Calculated properties

tetragonal Pb3SnSe3Te in P4mm, (110) surface, 9.4-Å-thick slab by HSE06 → IP 4.2 eV